Relaxed structures from a DFT study of a Si vacancy near the interface of Hf0.5Zr0.5O2/SiO2 on Si(001)

They can include metastable forms and reference structures, such as a clean host or a free molecule. Learned potentials proposed many of the starting structures, and made any amorphous part.

A periodic cell (H4Hf17O130Si121Zr16, charge -2), relaxed in HSE06:
288
Lattice="10.8885 0 0 0 10.8885 0 1.0861 -0.355 38.0228" pbc="T T T"
O 2.941 8.336 0.003
O 2.814 2.764 0.138
O 8.277 8.146 0.196
Si 3.988 3.887 0.334
Si 9.421 9.297 0.31
Si 1.956 7.105 0.44
Si 1.565 1.764 0.463
Si 7.161 7.015 0.543
Si 4.049 9.443 0.496
Si 7.458 1.839 0.643
Si 9.121 3.617 0.681
Si 0.18 8.179 1.614
Si 2.789 0.114 1.702
Si 5.618 2.828 1.719
Si 8.437 0.046 1.757
Si 2.984 5.505 1.764
Si 5.585 8.232 1.79
Si 0.066 2.8 1.886
Si 8.248 5.434 1.863
Si 4.215 1.465 3.076
Si 1.509 4.203 3.117
Si 9.701 6.843 3.086
Si 1.489 9.564 3.053
Si 6.982 9.616 3.099
Si 9.746 1.328 3.226
Si 6.862 4.159 3.23
Si 4.301 6.838 3.186
Si 5.585 0.079 4.432
Si 2.872 8.224 4.446
Si 0.214 -0.015 4.532
Si 8.305 2.746 4.472
Si 2.886 2.854 4.49
Si 0.159 5.527 4.487
Si 8.294 8.202 4.473
Si 5.585 5.519 4.629
Si 1.561 1.419 5.822
Si 6.93 1.427 5.827
Si 9.666 4.135 5.822
Si 1.522 6.86 5.83
Si 9.681 9.541 5.828
Si 4.266 9.584 5.811
Si 4.163 4.245 5.979
Si 6.903 6.918 5.967
Si 8.32 0.037 7.134
Si 2.902 0.039 7.169
Si 5.583 2.802 7.19
Si 11.059 2.76 7.155
Si 8.32 5.499 7.216
Si 11.067 8.209 7.17
Si 2.881 5.727 7.387
Si 5.418 8.212 7.372
Si 9.724 1.343 8.487
Si 4.304 1.371 8.538
Si 1.547 4.135 8.486
Si 1.772 9.324 8.481
Si 7.003 9.555 8.496
Si 6.879 4.199 8.571
Si 9.754 6.814 8.552
Si 3.64 7.465 9.184
Si 11.158 10.758 9.748
Si 8.319 2.728 9.849
Si 2.955 2.791 9.833
Si 5.694 0.002 9.887
Si 11.119 5.436 9.906
Si 5.432 5.653 9.89
Si 8.357 8.17 9.87
Si 1.605 1.298 11.02
Si 1.837 6.794 10.986
Si 4.383 9.266 10.959
Si 9.717 4.044 11.181
Si 7.007 6.768 11.219
Si 9.781 9.488 11.217
Si 7.058 1.324 11.272
Si 4.356 4.085 11.273
Si 3.032 -0.102 12.228
Si 11.108 2.586 12.387
Si 0.371 8.087 12.416
Si 8.378 5.414 12.549
Si 5.706 2.677 12.629
Si 2.982 5.472 12.576
Si 5.728 8.169 12.594
Si 8.392 -0.087 12.652
Si 1.561 3.985 13.675
Si 1.719 9.54 13.676
Si 4.289 1.197 13.796
Si 9.822 6.787 13.836
Si 9.822 1.286 13.895
Si 7.039 4.076 13.996
Si 4.303 6.881 14.004
Si 7.056 9.448 14.118
Si 2.661 2.431 14.986
Si 10.96 5.131 15.011
Si 0.605 0.127 15.092
Si 8.758 2.938 15.15
Si 3.337 8.733 15.167
Si 5.138 10.362 15.174
Si 5.919 5.749 15.264
Si 8.318 7.814 15.392
O 1.61 1.323 15.578
O 9.856 4.062 15.664
O 7.155 6.717 15.724
H 0.849 5.75 16.113
O 3.114 3.225 16.356
O 8.214 2.177 16.51
O 11.251 10.202 16.516
H 5.369 -0.047 16.571
O 5.207 5.396 16.707
O 2.563 8.644 16.668
O 8.972 8.055 16.919
Si 1.343 9.34 17.482
Si 2.64 3.344 17.885
Si 7.918 2.706 17.993
O 6.533 3.537 17.951
O 10.094 5.906 18.015
O 1.125 3.963 18.052
Si 5.36 4.634 18.096
Si 9.851 7.501 18.156
O 11.289 8.233 18.207
O 9.278 3.461 18.503
O 2.686 1.892 18.579
O 3.869 4.177 18.577
Si 10.561 4.474 18.607
O 1.986 10.246 18.68
O 7.539 1.499 18.986
O 5.937 5.556 19.312
Si 2.072 0.742 19.498
O 9.09 7.755 19.62
O 11.456 1.237 19.901
O 6.672 10.103 20.009
O 10.769 4.697 20.203
Si 7.55 0.567 20.28
O 9.129 0.241 20.536
Si 6.38 5.197 20.819
O 2.928 0.596 20.868
Si 10.413 1.024 21.084
O 7.835 4.577 21.131
Si 9.238 7.994 21.213
Hf 6.017 8.8 21.306
O 5.294 4.168 21.487
O 6.354 6.667 21.529
O 10.384 8.962 21.65
O 7.066 1.245 21.66
O 3.278 5.782 21.727
Zr 9.758 4.481 21.799
O 10.057 2.411 21.924
O 4.17 8.259 21.954
O 7.877 8.551 22.018
O 9.365 6.594 22.087
O 2.856 3.176 22.204
Si 3.905 4.384 22.242
O 1.579 7.711 22.209
O 11.088 0.299 22.375
Si 3.044 7.206 22.433
O 5.487 10.241 22.62
Hf 3.119 1.07 22.763
O 11.292 4.801 23.188
Zr 0.717 9.249 23.167
Zr 7.6 6.631 23.341
O 2.621 9.995 23.318
Hf 6.591 0.874 23.549
O 4.875 1.911 23.589
O 1.604 1.851 23.774
O 3.857 4.601 23.902
O 6.476 5.026 23.883
Hf 10.45 1.576 23.976
O 8.421 1.991 24.043
O 8.865 4.89 23.982
O 3.361 7.217 24.103
O 5.897 7.614 24.105
Hf 1.855 3.852 24.23
Zr 4.467 9.213 24.169
O 11.48 7.855 24.727
O 10.642 -0.223 24.799
Zr 10.431 6.045 24.776
O 8.722 7.456 24.823
Hf 5.051 5.94 25.05
O 6.242 10.187 24.95
Zr 7.52 3.635 25.077
O 3.714 0.34 25.157
O 11.008 3.081 25.316
O 1.39 5.502 25.5
O 6.571 1.714 25.553
Zr 4.534 2.205 25.758
O 2.711 3.035 25.961
O 5.593 4.04 25.997
Hf 2.159 7.337 26.078
O 3.708 8.786 26.083
O 6.702 6.299 26.392
O 3.765 6.058 26.576
O 8.633 9.773 26.584
O 9.794 6.026 26.658
Zr 6.841 -0.222 26.815
Hf 8.313 7.597 26.834
O 1.472 0.799 26.94
O 1.28 9.144 26.944
Hf 10.544 10.465 26.85
O 7.991 3.772 26.978
Zr 3.034 10.487 26.981
O 9.944 1.489 27.138
Hf 0.936 2.737 27.226
O 4.716 0.93 27.409
O 6.524 8.845 27.637
Zr 6.503 4.949 27.96
O 1.906 6.9 28.117
O 9.97 7.942 28.104
O 7.273 1.175 28.237
O 10.393 3.948 28.268
O 2.247 3.788 28.402
Hf 8.88 2.533 28.472
O 4.914 3.708 28.54
Zr 3.365 5.494 28.58
O 8.032 6.199 28.607
Hf 9.964 5.89 28.829
O 5.211 6.44 28.924
O 10.618 10.352 28.94
O 2.777 9.729 28.973
Zr 11.711 8.537 29.069
Zr 5.605 1.916 29.281
O 0.909 1.893 29.448
O 7.3 3.49 29.489
Hf 5.772 8.37 29.474
O 5.409 10.509 29.722
O 3.732 1.537 29.968
O 11.071 6.956 30.197
Hf 2.347 2.991 30.299
O 9.253 1.892 30.35
O 2.892 5.119 30.457
O 7.375 8.249 30.471
Hf 3.615 10.399 30.613
Zr 10.879 0.509 30.675
O 9.551 4.685 30.831
O 4.426 8.519 30.989
O 11.769 9.383 30.982
O 5.837 2.543 31.341
Zr 7.916 3.28 31.506
O 1.962 0.881 31.685
O 1.051 3.712 31.748
Si 7.718 8.441 32.036
Si 10.577 4.528 32.06
O 3.497 3.406 32.155
O 7.074 4.974 32.183
O 9.177 7.876 32.272
Hf 11.164 7.895 32.261
O 9.88 0.152 32.387
O 2.403 7.242 32.352
O 7.482 9.986 32.419
Si 4.824 2.631 32.62
Zr 2.514 5.211 32.585
O 7.804 1.737 32.71
O 11.234 5.843 32.709
O 3.209 9.873 32.78
O 6.517 7.632 32.86
Si 8.41 0.286 33.043
O 4.257 1.143 32.967
Si 2.744 0.508 33.088
O 4.743 5.997 33.055
Hf 4.06 7.989 33.063
O 9.768 3.633 33.174
Si 6.389 5.984 33.211
O 5.414 3.346 33.954
O 11.159 8.757 34.032
O 1.916 0.818 34.397
O 2.451 5.28 34.525
O 7.189 5.878 34.616
O 8.243 0.119 34.658
Si 9.979 3.475 34.847
O 3.416 7.681 34.907
O 11.503 2.913 35.172
O 8.776 2.545 35.331
O 9.25 7.495 35.337
O 3.468 2.565 35.408
O 9.623 4.949 35.385
Si 5.092 2.832 35.498
Si 10.734 8.185 35.482
O 6.186 1.611 35.606
Si 1.945 1.974 35.558
Si 8.477 6.097 35.606
Si 2.446 6.529 35.567
Si 7.796 1.292 35.687
O 11.818 7.033 35.798
O 5.411 3.833 36.731
O 10.787 9.253 36.719
O 1.859 1.281 37.006
O 2.861 5.978 37.022
O 7.848 6.037 37.088
O 8.133 0.866 37.183
H 10.64 3.659 37.344
H 5.77 9.652 37.293

A periodic cell (H4Hf17O130Si121Zr16, charge -2), relaxed in HSE06:
288
Lattice="10.8885 0 0 0 10.8885 0 1.0861 -0.355 38.0228" pbc="T T T"
O 2.9 2.661 0.14
O 8.379 8.061 0.207
Si 4.07 3.789 0.342
Si 9.513 9.222 0.322
Si 2.058 7.013 0.426
Si 1.641 1.674 0.464
Si 4.155 9.337 0.484
Si 7.542 1.759 0.63
Si 7.264 6.931 0.558
Si 9.209 3.532 0.668
Si 0.299 8.102 1.604
Si 2.872 -0.006 1.678
Si 5.703 2.719 1.724
Si 3.07 5.41 1.762
Si 5.685 8.142 1.801
Si 8.517 10.859 1.756
Si 0.147 2.721 1.887
Si 8.37 5.349 1.869
Si 4.312 1.301 3.06
Si 1.604 4.106 3.119
Si 9.868 6.747 3.082
Si 1.585 9.475 3.077
Si 7.084 9.523 3.104
Si 9.824 1.25 3.226
Si 6.955 4.073 3.205
Si 4.386 6.751 3.184
Si 2.963 2.685 4.425
Si 8.46 8.123 4.418
Si 8.385 2.669 4.463
Si 0.324 5.454 4.542
Si 2.97 8.129 4.478
Si 0.293 10.796 4.538
Si 5.663 10.812 4.48
Si 5.681 5.424 4.601
Si 1.647 1.312 5.841
Si 7.02 1.321 5.804
Si 9.774 4.053 5.798
Si 9.795 9.45 5.848
Si 4.259 4.038 5.852
Si 1.727 6.759 5.947
Si 7.096 6.826 5.852
Si 4.365 9.396 5.917
Si 8.392 -0.034 7.13
Si 5.678 2.708 7.144
Si 2.999 -0.051 7.212
Si 0.24 2.698 7.153
Si 8.408 5.408 7.169
Si 0.276 8.107 7.215
Si 3.165 5.452 7.38
Si 5.677 7.956 7.369
Si 4.317 1.391 8.541
Si 9.687 1.384 8.479
Si 1.579 4.115 8.478
Si 6.78 4.301 8.473
Si 7.028 9.533 8.493
Si 9.73 6.803 8.552
Si 1.682 9.415 8.571
Si 4.963 6.167 9.182
Si 11.068 -0.038 9.813
Si 2.941 2.813 9.85
Si 8.225 2.822 9.777
Si 5.684 0.018 9.866
Si 11.106 5.453 9.879
Si 3.158 7.972 9.896
Si 8.336 8.189 9.89
Si 1.51 1.42 11.047
Si 4.296 4.369 11.04
Si 6.705 6.855 10.968
Si 9.605 4.135 11.138
Si 6.975 1.435 11.243
Si 1.56 6.867 11.226
Si 4.306 9.562 11.21
Si 9.668 9.58 11.244
Si 2.899 0.13 12.372
Si 10.987 2.706 12.39
Si 8.148 5.54 12.378
Si 5.576 2.88 12.489
Si 2.917 5.536 12.586
Si 5.665 8.224 12.604
Si 11.048 8.216 12.55
Si 8.283 0.028 12.657
Si 1.454 4.088 13.683
Si 1.614 9.64 13.725
Si 4.227 1.42 13.822
Si 9.575 6.851 13.794
Si 9.736 1.376 13.908
Si 6.937 4.188 13.915
Si 4.215 6.964 14.018
Si 6.962 9.543 14.122
Si 2.57 2.565 15.014
Si 10.796 5.24 14.957
Si 0.524 0.237 15.134
Si 8.634 3.036 15.112
Si 5.045 10.5 15.148
Si 3.259 8.837 15.171
Si 5.822 5.814 15.268
Si 8.183 7.893 15.414
O 1.547 1.425 15.6
O 9.73 4.154 15.642
O 7.007 6.821 15.775
H 0.642 5.935 16.044
O 3.026 3.356 16.378
O 8.057 2.3 16.473
H 5.298 0.05 16.555
O 11.173 10.317 16.562
O 5.148 5.383 16.706
O 2.488 8.732 16.671
O 8.891 8.123 16.918
Si 1.27 9.421 17.494
Si 2.558 3.433 17.908
Si 7.831 2.755 17.991
O 1.038 4.036 18.045
O 10.009 5.973 18.023
O 6.425 3.547 18.058
Si 5.28 4.681 18.127
Si 9.774 7.569 18.155
O 11.212 8.304 18.199
O 9.197 3.519 18.477
O 2.621 1.968 18.575
O 3.779 4.264 18.617
Si 10.473 4.536 18.602
O 1.936 10.305 18.694
O 7.532 1.502 18.955
O 5.879 5.63 19.317
Si 2.032 0.807 19.498
O 9.026 7.818 19.626
O 11.419 1.295 19.913
O 6.647 10.126 20.003
O 10.7 4.737 20.197
Si 7.525 0.593 20.266
O 9.102 0.265 20.538
Si 6.356 5.237 20.809
O 2.906 0.649 20.855
Si 10.379 1.053 21.091
O 7.808 4.605 21.108
Si 9.203 8.03 21.22
Hf 6 8.826 21.304
O 5.277 4.2 21.477
O 6.345 6.7 21.536
O 7.037 1.275 21.645
O 3.258 5.807 21.723
O 10.367 8.978 21.652
Zr 9.72 4.504 21.807
O 10.027 2.437 21.935
O 4.157 8.28 21.962
O 7.853 8.594 22.039
O 9.329 6.622 22.081
O 2.845 3.201 22.206
Si 3.891 4.412 22.237
O 1.565 7.735 22.208
O 11.057 0.318 22.375
Si 3.028 7.228 22.435
O 5.457 10.271 22.615
Hf 3.115 1.088 22.753
O 11.28 4.818 23.184
Zr 0.701 9.269 23.167
O 2.605 10.021 23.311
Zr 7.584 6.657 23.352
Hf 6.58 0.891 23.54
O 4.864 1.93 23.596
O 1.595 1.86 23.763
O 3.847 4.628 23.896
O 6.467 5.04 23.878
Hf 10.441 1.588 23.979
O 8.411 2.003 24.041
O 8.854 4.907 23.978
O 3.347 7.237 24.104
O 5.885 7.629 24.118
Hf 1.849 3.864 24.218
Zr 4.454 9.233 24.171
O 11.474 7.866 24.727
O 10.643 -0.214 24.799
Zr 10.428 6.056 24.773
O 8.722 7.468 24.83
O 6.253 10.194 24.935
Hf 5.046 5.948 25.05
Zr 7.511 3.646 25.075
O 3.724 0.333 25.163
O 11.008 3.091 25.314
O 1.387 5.511 25.494
O 6.566 1.719 25.55
Zr 4.534 2.204 25.764
O 2.71 3.039 25.946
O 5.588 4.043 25.993
Hf 2.156 7.341 26.073
O 3.713 8.785 26.088
O 6.712 6.288 26.39
O 3.761 6.059 26.574
O 8.642 9.772 26.586
O 9.797 6.022 26.657
Zr 6.845 -0.229 26.805
Hf 8.317 7.593 26.84
Hf 10.553 10.462 26.848
O 1.485 0.796 26.937
O 1.286 9.14 26.948
O 7.995 3.763 26.974
Zr 3.044 10.481 26.993
O 9.959 1.486 27.133
Hf 0.946 2.734 27.217
O 4.728 0.918 27.411
O 6.539 8.832 27.631
Zr 6.512 4.938 27.96
O 1.909 6.893 28.116
O 9.973 7.931 28.112
O 7.289 1.165 28.226
O 10.404 3.94 28.264
O 2.262 3.78 28.394
Hf 8.892 2.525 28.469
O 4.929 3.686 28.537
Zr 3.368 5.491 28.572
O 8.038 6.185 28.611
Hf 9.971 5.879 28.828
O 5.219 6.425 28.916
O 10.633 10.343 28.938
O 2.788 9.714 28.978
Zr 0.83 8.524 29.07
Zr 5.626 1.901 29.278
O 0.932 1.881 29.447
O 7.316 3.477 29.49
Hf 5.797 8.35 29.473
O 5.433 10.483 29.716
O 3.756 1.513 29.965
O 11.085 6.937 30.195
O 9.271 1.873 30.343
Hf 2.378 2.973 30.288
O 2.92 5.099 30.452
O 7.397 8.213 30.473
Hf 3.642 10.374 30.614
Zr 10.905 0.494 30.671
O 9.574 4.657 30.836
O 4.455 8.492 30.987
O 0.894 9.36 30.982
O 5.865 2.515 31.339
Zr 7.942 3.253 31.507
O 1.988 0.848 31.685
O 1.083 3.686 31.74
Si 7.744 8.415 32.036
Si 10.607 4.496 32.059
O 3.531 3.38 32.15
O 7.112 4.946 32.198
O 2.434 7.211 32.349
O 9.205 7.856 32.278
Hf 11.192 7.866 32.261
O 9.909 0.129 32.379
O 7.507 9.964 32.402
Si 4.853 2.599 32.62
Zr 2.543 5.181 32.578
O 7.832 1.71 32.712
O 11.262 5.813 32.706
O 3.238 9.838 32.779
O 6.552 7.606 32.872
Si 8.438 0.257 33.033
O 4.284 1.109 32.957
Si 2.772 0.473 33.085
O 4.782 5.968 33.06
Hf 4.091 7.955 33.065
O 9.813 3.588 33.174
Si 6.427 5.958 33.225
O 5.45 3.3 33.957
O 11.203 8.71 34.041
O 1.954 0.773 34.402
O 2.488 5.23 34.516
O 8.287 0.071 34.645
O 7.231 5.849 34.63
Si 10.028 3.426 34.846
O 3.451 7.634 34.908
O 11.551 2.863 35.176
O 8.826 2.493 35.332
O 3.516 2.514 35.416
O 9.671 4.9 35.38
O 9.298 7.449 35.35
Si 5.141 2.774 35.5
Si 10.785 8.133 35.491
O 6.237 1.554 35.6
Si 1.993 1.923 35.567
Si 8.528 6.049 35.614
Si 2.491 6.473 35.565
Si 7.848 1.238 35.682
O 11.864 6.975 35.803
O 5.475 3.762 36.741
O 10.857 9.196 36.731
O 1.918 1.22 37.011
O 2.914 5.901 37.01
O 7.923 5.967 37.105
O 8.197 0.796 37.171
H 10.733 3.579 37.335
H 5.884 9.561 37.292
O 4.168 7.849 37.997

A periodic cell (H4Hf17O130Si121Zr16, charge +3, net moment 1 μB), relaxed in HSE06:
288
Lattice="10.8885 0 0 0 10.8885 0 1.0861 -0.355 38.0228" pbc="T T T"
O 3.019 8.32 0.013
Si 9.477 9.289 0.237
O 2.853 2.765 0.263
Si 4.035 3.874 0.267
Si 2.029 7.081 0.336
O 8.344 8.14 0.318
Si 1.592 1.753 0.422
Si 4.12 9.449 0.427
Si 7.532 1.835 0.54
Si 7.225 6.983 0.494
Si 9.2 3.616 0.609
Si 0.263 8.171 1.58
Si 2.841 0.098 1.661
Si 8.5 0.055 1.727
Si 5.695 2.807 1.691
Si 3.034 5.492 1.745
Si 5.645 8.222 1.736
Si 8.332 5.404 1.838
Si 0.103 2.791 1.878
Si 4.272 1.438 3.018
Si 9.823 6.81 3.023
Si 1.54 9.565 3.018
Si 7.045 9.593 3.026
Si 1.575 4.184 3.082
Si 4.354 6.842 3.124
Si 9.788 1.324 3.21
Si 6.941 4.127 3.186
Si 5.667 0.063 4.381
Si 2.913 8.203 4.393
Si 8.424 8.211 4.364
Si 0.264 -0.019 4.512
Si 8.365 2.734 4.468
Si 2.937 2.813 4.45
Si 0.261 5.507 4.496
Si 5.63 5.488 4.541
Si 4.245 9.596 5.745
Si 1.608 1.409 5.809
Si 6.986 1.39 5.795
Si 9.755 4.112 5.797
Si 7.086 6.814 5.786
Si 9.736 9.526 5.799
Si 4.259 4.189 5.908
Si 1.625 6.881 5.855
Si 5.856 8.414 6.946
Si 8.369 0.024 7.113
Si 2.945 0.051 7.182
Si 5.625 2.737 7.151
Si 0.237 2.766 7.159
Si 8.412 5.464 7.186
Si 11.073 8.174 7.165
Si 2.976 5.608 7.325
Si 4.309 1.394 8.543
Si 9.73 1.376 8.483
Si 7.003 4.079 8.477
Si 1.585 4.155 8.54
Si 1.57 9.521 8.475
Si 9.753 6.813 8.555
Si 7.049 9.577 8.566
Si 11.047 -0.036 9.849
Si 2.908 8.115 9.81
Si 5.667 0.03 9.889
Si 8.339 2.687 9.89
Si 2.933 2.771 9.861
Si 11.069 5.424 9.914
Si 8.375 8.161 9.896
Si 5.707 5.322 9.965
Si 1.545 1.356 11.085
Si 4.359 9.446 11.145
Si 9.667 4.06 11.222
Si 1.583 6.78 11.214
Si 6.954 6.833 11.222
Si 7.014 1.339 11.31
Si 4.271 4.073 11.312
Si 9.699 9.528 11.283
Si 2.934 0.011 12.373
Si 11.049 2.628 12.462
Si 8.295 5.411 12.589
Si 2.952 5.51 12.637
Si 11.104 8.16 12.58
Si 8.316 -0.061 12.718
Si 5.671 2.695 12.688
Si 5.659 8.164 12.661
Si 1.514 4.029 13.721
Si 1.656 9.573 13.757
Si 4.245 1.255 13.905
Si 9.766 1.298 13.944
Si 9.699 6.799 13.906
Si 6.976 4.095 14.06
Si 4.237 6.908 14.074
Si 6.991 9.463 14.175
Si 2.607 2.499 15.075
Si 10.906 5.168 15.068
Si 0.539 0.155 15.183
Si 8.703 2.931 15.22
Si 5.085 10.384 15.249
Si 3.266 8.762 15.251
Si 5.827 5.751 15.353
Si 8.241 7.83 15.484
O 1.536 1.378 15.56
O 9.814 4.066 15.627
O 7.062 6.742 15.716
H 0.791 5.834 16.134
O 3.045 3.3 16.397
O 8.163 2.156 16.53
H 5.369 -0.035 16.631
O 11.207 10.22 16.562
O 5.084 5.436 16.744
O 2.485 8.645 16.692
O 8.92 8.078 16.938
Si 1.285 9.353 17.575
O 6.482 3.585 17.809
Si 7.842 2.729 18.032
Si 2.572 3.369 17.964
O 1.059 3.991 18.04
O 10.035 5.91 17.962
Si 5.309 4.646 18.148
Si 9.786 7.49 18.218
O 11.223 8.229 18.214
O 2.633 1.882 18.546
O 9.22 3.484 18.457
O 3.822 4.184 18.616
Si 10.497 4.499 18.651
O 1.972 10.262 18.7
O 7.391 1.557 19.006
O 5.939 5.554 19.31
Si 2.057 0.763 19.556
O 9.005 7.742 19.622
O 11.441 1.252 19.91
O 6.631 10.108 19.986
O 10.718 4.747 20.208
Si 7.503 0.57 20.284
O 9.104 0.289 20.408
Si 6.38 5.219 20.844
O 2.94 0.611 20.88
Si 10.359 1.037 21.071
O 7.828 4.571 21.088
Si 9.204 8.014 21.228
Hf 5.991 8.834 21.342
O 5.287 4.185 21.474
O 6.369 6.7 21.512
O 10.399 8.959 21.545
O 7.077 1.221 21.681
O 3.266 5.78 21.709
O 10.019 2.431 21.892
Zr 9.721 4.488 21.852
O 4.148 8.258 21.919
O 7.869 8.607 22.035
O 9.327 6.614 22.083
O 2.866 3.168 22.203
Si 3.899 4.39 22.244
O 1.558 7.706 22.183
O 10.977 0.285 22.365
Si 3.025 7.206 22.414
O 5.409 10.292 22.621
Hf 3.146 1.065 22.81
Zr 0.689 9.24 23.135
O 11.285 4.81 23.173
O 2.575 9.991 23.297
Zr 7.586 6.67 23.368
Hf 6.582 0.877 23.58
O 4.89 1.955 23.612
O 1.578 1.838 23.736
O 3.845 4.617 23.896
O 6.47 5.049 23.866
Hf 10.428 1.567 23.974
O 8.405 2.01 24.035
O 8.857 4.897 23.956
O 3.346 7.227 24.085
O 5.878 7.639 24.083
Hf 1.846 3.846 24.21
Zr 4.43 9.223 24.169
O 11.469 7.849 24.701
O 10.631 -0.229 24.789
Zr 10.429 6.042 24.776
O 8.727 7.467 24.828
O 6.231 10.183 24.942
Hf 5.038 5.951 25.034
O 3.7 0.348 25.106
Zr 7.508 3.643 25.068
O 11 3.088 25.295
O 1.386 5.498 25.489
O 6.574 1.71 25.571
Zr 4.537 2.225 25.765
O 2.699 3.028 25.937
O 5.584 4.048 25.978
Hf 2.144 7.338 26.055
O 3.696 8.79 26.072
O 6.702 6.291 26.373
O 3.757 6.065 26.566
O 8.623 9.77 26.578
O 9.787 6.011 26.654
Zr 6.829 -0.239 26.81
Hf 8.303 7.599 26.834
Hf 10.532 10.462 26.829
O 1.461 0.801 26.928
O 1.264 9.139 26.924
O 7.983 3.763 26.971
Zr 3.02 10.492 26.956
O 9.94 1.49 27.117
Hf 0.923 2.739 27.194
O 4.7 0.913 27.393
O 6.535 8.811 27.626
Zr 6.495 4.944 27.943
O 1.879 6.882 28.1
O 9.963 7.93 28.098
O 7.267 1.154 28.234
O 10.386 3.933 28.268
Hf 8.869 2.522 28.448
O 2.243 3.775 28.39
O 4.908 3.673 28.511
Zr 3.347 5.49 28.543
O 8.025 6.183 28.603
Hf 9.958 5.88 28.801
O 5.199 6.415 28.913
O 2.768 9.706 28.936
O 10.614 10.343 28.93
Zr 11.71 8.531 29.034
Zr 5.6 1.898 29.249
O 0.911 1.877 29.457
O 7.289 3.473 29.481
Hf 5.788 8.339 29.454
O 5.392 10.457 29.688
O 3.74 1.505 29.979
O 11.058 6.956 30.201
O 9.238 1.874 30.346
Hf 2.36 2.968 30.271
O 2.894 5.112 30.447
O 7.387 8.228 30.47
Zr 10.88 0.496 30.647
Hf 3.601 10.36 30.572
O 9.548 4.652 30.847
O 4.429 8.481 30.982
O 0.919 9.372 30.959
O 5.859 2.494 31.338
Zr 7.921 3.248 31.467
O 1.977 0.862 31.699
O 1.074 3.697 31.741
Si 10.596 4.505 32.048
Si 7.726 8.44 32.026
O 3.52 3.397 32.144
O 7.102 4.943 32.202
Hf 11.169 7.867 32.182
O 2.414 7.227 32.35
O 9.186 7.89 32.31
O 9.897 0.124 32.383
O 7.473 9.985 32.414
Zr 2.524 5.199 32.521
Si 4.837 2.61 32.593
O 11.243 5.825 32.703
O 7.833 1.744 32.765
O 3.252 9.859 32.788
O 6.534 7.62 32.865
Si 8.426 0.272 33.012
O 4.268 1.157 33.046
Hf 4.089 7.974 33.008
Si 2.77 0.486 33.076
O 4.763 5.977 33.063
O 9.825 3.602 33.196
Si 6.407 5.972 33.19
O 5.433 3.336 33.942
O 11.23 8.702 34.017
O 1.952 0.79 34.415
O 2.443 5.239 34.512
O 8.283 0.084 34.65
O 7.216 5.869 34.622
Si 10.022 3.452 34.827
O 3.455 7.665 34.915
O 11.534 2.893 35.234
O 8.839 2.526 35.403
Si 5.125 2.803 35.443
O 9.665 4.915 35.421
O 9.302 7.472 35.396
Si 10.799 8.141 35.433
Si 1.977 1.956 35.53
O 3.507 2.541 35.499
Si 2.483 6.505 35.495
Si 7.838 1.271 35.629
O 6.229 1.607 35.641
Si 8.52 6.067 35.557
O 11.882 7.034 35.897
O 5.446 3.807 36.722
O 10.815 9.243 36.697
O 1.887 1.269 37.022
O 2.932 5.931 36.985
O 7.907 6.011 37.086
O 8.153 0.813 37.163
H 5.838 9.674 37.242
H 10.803 3.728 37.335
